Computed values

When Ca3PdCu (space group P21/m) is calculated with r2SCAN meta-GGA, the density of states within about 0.2 eV of the Fermi energy is 0.447 states/eV per atom.
When Cs2Al2P2S (space group C2/m) is calculated with HISS+SOC, the average electron effective mass is 0.40 m₀.
We ran GGA-PBEsol on Y2ScC (space group C2/c) (remark: doubtful: it relaxed to a cell whose proportions differ from the given one's by over 8%) and found that its formation enthalpy is -0.2 eV atom⁻¹.
When a neutral Sn vacancy (next to 4 Mg and 8 Sn) in MgSn2 (space group R32) (24-atom cell, Sn-rich) is calculated with r2SCAN meta-GGA (remark: doubtful: it includes the strain energy of another functional's geometry), the energy of formation is 0.0 eV.
When Bi substituting for Te in SrLaAgS2Te (space group Cmcm) (16.7% Bi) is calculated with r2SCAN+rVV10 (remark: doubtful: the k-mesh, or the interpolation on it, may be too coarse), the M_tot per cell is 0.333 μB and the maximum atom-resolved spin moment is 0.093 μB.
We ran r2SCAN+D3(BJ)-ATM on a neutral Cu-on-Al antisite defect (Cu_Al) in ScCu9Al2 (space group C2/m) (36 atoms per supercell) and found that its density of states within about 0.4 eV of the Fermi energy is 0.446 states/eV per atom.
We ran HISS+SOC on the (11-20) Ga4AlP3As2 surface (space group R3m) (film thickness 3.9 Å) and found that its calculated minimum direct energy gap is 3.037 eV.
When neutral interstitial H (H_i) in Y10Ga3Sb3 (space group P-62m) (32 atoms per supercell) is calculated with vdW-DF2, the density of states within about 0.4 eV of the Fermi energy is 0.767 states/eV per atom.
We ran v2-sregTM on the (0001) Ta2Mo5 surface (space group R-3m) (film thickness 12.8 Å) and found that its density of states within about 0.2 eV of the Fermi energy is 0.608 states/eV per atom.
We ran r2SCAN meta-GGA on a neutral vacant Fe site (Va_Fe) in FeNi2GeO6 (space group R3) (40-atom simulation cell, with respect to the elemental phases) and found that its energy of formation is 4.7 eV.
When Cl at the B position (Cl_B) in YB6 (space group Pm-3m) (substitution level 1/24) is calculated with optB88-vdW, the density of states within about 0.4 eV of the Fermi energy is 0.141 states/eV per atom.
When C at the N position (C_N) in a sheet of ZrNCl (substitution level 1/8) is calculated with GGA-PBEsol (remark: doubtful), the M_tot per cell is 0.110 μB and the maximum atom-resolved spin moment is 0.037 μB.
When NaGaAs (space group C2/m) is calculated with PET-OMAD-S (machine-learned potential), the formation enthalpy is -0.4 eV atom⁻¹.
We ran GGA-PBEsol on a neutral Bi-on-Pd antisite defect (Bi_Pd) in Pt4Pd4Bi (space group I4/mmm) (27 atoms per supercell) and found that its density of states within about 0.4 eV of the Fermi energy is 0.814 states/eV per atom.
When the (0001) CrRh2 surface (space group P63/mmc) (film thickness 12.7 Å) is calculated with r2SCAN meta-GGA, the specific surface energy is 1.5 J/m².
When the (110) Mg5Pd4Sn surface (space group P4/mmm) (film thickness 6.6 Å) is calculated with r2SCAN+D3(BJ)-ATM (remark: doubtful: it includes the strain energy of another functional's geometry), the specific surface energy is 1.3 J/m².